DFT results

r2SCAN+U run on CsMnP4O12 (P2_1, no. 4) finished: n(O 2p) per atom summed over filled states = 5.0, occupied O 2p band centre relative to the VBM = -3.53 eV
r2SCAN+rVV10 shifted to the HSE06 gap run on C20H19N (P-1, no. 2) finished: refractive index at 589 nm at 55° to the c axis = 1.68, refractive index at 589 nm at 36° to the c axis = 1.84, 589 nm refractive index along an indicatrix axis inclined at 31° to b = 2.15
r2SCAN+rVV10 run on CuS2Cl (P2_1/c, no. 14) finished: E_hull = 0.0 meV/atom, cohesive energy of the solid = 3.29 eV/atom, D_calc = 3.17 g/cm3
r2SCAN+U run on Zn2FeRh3O8 (R-3m, no. 166) finished: formation energy = -1.36 eV/atom
r2SCAN+rVV10 run on ordered Ga0.5Al0.5F2 (C2/m, no. 12) finished: intralayer electron effective mass = 0.54 m0, electron DOS effective mass = 1.1 m0, conduction-band effective DOS at 300 K = 2.8e+19 cm^-3, energy separation to the next conduction band = 0.20 eV, effective hole mass = 4.6 m0, in-plane hole mass = 3.1 m0
r2SCAN meta-GGA run on Ta5Mn4Ni (P4/mmm, no. 123) finished: formation energy = -0.11 eV/atom
r2SCAN+rVV10 run on Ba2ZrSe2S2 (I4/mmm, no. 139) finished: Pugh's ductility index (B/G) = 1.92, P-wave velocity V_P = 4.53 km s⁻¹, shear wave velocity = 2.51 km s⁻¹, average elastic wave velocity v_m = 2.80 km s⁻¹, Debye characteristic temperature = 271 K, lower limit of lattice thermal conductivity = 0.56 W m⁻¹ K⁻¹
r2SCAN+rVV10 run on Ba4AlP4 (P42/nmc) finished: magnetic moment per atom = 0.10 μB/atom
r2SCAN meta-GGA run on V2WFe (Pmma, no. 51) finished: n(V 3d) per atom summed over filled states = 3.9, mean energy of the filled vanadium 3d states measured from the Fermi level = -2.02 eV, n(W 5d) per atom summed over filled states = 5.1, mean energy of the filled tungsten 5d states measured from the Fermi level = -2.47 eV, n(Fe 3d) per atom summed over filled states = 6.7, mean energy of the filled iron 3d states measured from the Fermi level = -2.77 eV
r2SCAN meta-GGA run on Zr4AuZnC2 (P-6m2, no. 187) finished: reflectivity for light of wavelength 450 nm = 45 %, reflectivity for light of wavelength 550 nm = 34 %, reflectivity for light of wavelength 633 nm = 35 %, reflectivity for light of wavelength 650 nm = 36 %
r2SCAN meta-GGA run on Mg4PdCu (I422) finished: real part of the dielectric function at 633 nm = -21, imaginary part of the relative permittivity at 633 nm = 13
r2SCAN + SOC run on ScNiPt6 (P4/mmm, no. 123) finished: Ni orbital magnetic moment (spin quantization axis along b) = 0.048 μB, m_L(Ni) with spins along the a direction = 0.066 μB